Simulation summary

At the DFT-r2SCAN level, CeZnGeO (space group P4/nmm) shows an energy of formation of -1.77 eV/atom.
According to DFT-r2SCAN, Cu3IrY4 (space group Im-3m) has an energy of formation of -0.41 eV/atom.